BaCuB2O5 (C2)
functional: HSEsol
remark: of the electrons alone, at long wavelengths
index of refraction: 1.73
Δn: 0.180

ZnAl2O4 spinel (Fd-3m)
functional: r2SCANh
remark: of the electrons alone, at long wavelengths
index of refraction: 1.77
Δn: 0.000
expt.: refractive index 1.78 (gahnite, at 589 nm)

spinel cadmium chromite, on the r2SCAN+U structure
functional: r2SCAN+U with independent particles and G0W0's gap, at 589 nm
index of refraction: 2.23
Δn: 0.000

rhombohedral KIO3 (R3m)
functional: PBE
remark: of the electrons alone, at long wavelengths
index of refraction: 1.86
Δn: 0.128
expt.: KIO3 (monoclinic): refractive index 1.832 (single crystal, at 589 nm, greatest principal value)

BeAl2O4 (Pnma)
functional: HSEsol
remark: of the electrons alone, at long wavelengths
index of refraction: 1.72
Δn: 0.00494
expt.: refractive index 1.748 (chrysoberyl, natural mineral), size of the birefringence 0.009 (chrysoberyl, single crystal, natural gem)

rock-salt lead selenide (Fm-3m), on the r2SCAN+rVV10 structure
functional: r2SCAN+rVV10 with independent particles and G0W0's gap
remark: at long wavelengths
index of refraction: 4.00
Δn: 0.000
expt.: refractive index 4.64 (at 826.6 nm)

Bi12GeO20 (I23), on the r2SCAN structure
functional: r2SCAN with independent particles and r2SCAN's gap, at 589 nm
index of refraction: 2.56
Δn: 0.000
expt.: refractive index 2.54 (single crystal, at 660 nm)

CaCuP2O7 (P21/c)
functional: PBEsol
remark: of the electrons alone, at long wavelengths
index of refraction: 1.91
Δn: 0.195

alpha-tellurium dioxide
functional: HSE06
remark: of the electrons alone, at long wavelengths
index of refraction: 2.13
Δn: 0.119
expt.: refractive index 2.35, size of the birefringence 0.16 (paratellurite, single crystal, at 589 nm)

In2HgTe4 (I-42m), on the r2SCAN+rVV10 structure
functional: r2SCAN+rVV10 with independent particles and G0W0's gap
remark: at long wavelengths
index of refraction: 3.05
Δn: 0.0216

gadolinium cuprate (I4/mmm), on the r2SCAN+U structure
functional: PBEsol+U
remark: on the structure from r²SCAN+U, of the electrons alone, at long wavelengths
index of refraction: 2.63
Δn: 0.654

CdCl2-type cobalt chloride, on the r2SCAN+D3 structure
functional: HSE06
remark: on the structure from r²SCAN+D3, of the electrons alone, at long wavelengths
index of refraction: 1.85
Δn: 0.199
expt.: refractive index 1.51 (at 630 nm)